Simulation summary

Formula	Symmetry	Case	Theory	Remark	E_vac − E_VBM [eV]
Y4Se7	P-4b2	(001) face	r²SCAN+rVV10	-	5.34
ordered Mg0.5Cd0.25Zn0.25S	I-42m	(102) face	r2SCAN meta-GGA	-	6.54
LaSc2N3	P-3m1	(10-12) face	r2SCAN meta-GGA	-	3.22
LiV2O5	Pmn21	(010) face	r²SCAN+U	-	6.20
CuV(PO4)2	P21/m	(010) surface	r²SCAN+U	-	7.65
Ga24SnSi5O48	P2/m	(101) face	r2SCAN meta-GGA	-	8.14
BaSm2O4	Pnma	(001) face	r2SCAN meta-GGA	4f levels left out	4.84
ScSiTe3	P-31m	(0001) face	r²SCAN+rVV10	-	5.65